Compound & Symmetry & System & Theory & Density of states within about 0.2 eV of the Fermi level [states/eV per atom] \\
\hline
Pd8 S1 Si2 (110) surface & C2/m, no. 12 & slab thickness = 3.8 Å & r²SCAN & 0.475 \\